At the r²SCAN level, VCu₃ [Fm-3m, No. 225] shows a ΔE_f of 0.16 eV per atom.
At the PBEsol level, La5CoSn [P4/mmm] shows a ΔE_f of -0.29 eV per atom.
According to vdW-DF-C09, Au₃InSn₂ [P4mm, No. 99] (remark: doubtful: it includes the strain energy of another functional's geometry) has a ΔE_f of -0.08 eV per atom.
According to PET-OMat-S (machine-learned potential), Ir₃NiCu₂ [P4mm, No. 99] has a ΔE_f of 0.07 eV per atom.
According to r²SCAN, RuPt₃Al₄ [P4/mmm, No. 123] has a ΔE_f of -0.98 eV per atom.
At the SCAN+rVV10 level, Sc2S2Se [R-3m] shows a ΔE_f of -2.08 eV per atom.
According to SevenNet-0 (machine-learned potential), NbCo₃Al₂ [P4/mmm, No. 123] has a ΔE_f of -0.47 eV per atom.
According to r²SCAN, Pt7Ni3 [C2/m] (spins ferromagnetic) has a ΔE_f of -0.10 eV per atom. When Pt0.7Ni0.3 (alloy, Fm-3m) is measured, the formation enthalpy is -7.238 kJ/mol (298 K, solid solution, from solid Pt and Ni).